First-principles data

crystal & space group & method & reflectance at 450 nm [%] & reflectance at 550 nm [%] & reflectance at 633 nm [%] & reflectance at 650 nm [%] \\
\hline
SrRh & P63/mmc & DFT-r2SCAN & 54 & 50 & 49 & 49 \\
Zn$_{4}$Pd$_{2}$Y & P4$_{2}$/mnm, #136 & DFT-r2SCAN & 52 & 57 & 63 & 63 \\
MgZn5 & P6/mmm & DFT-r2SCAN & 74 & 68 & 70 & 71 \\
Al$_{2}$Cu$_{3}$Mg$_{2}$ & R$\bar{3}$m, #166 & DFT-r2SCAN & 62 & 50 & 38 & 39 \\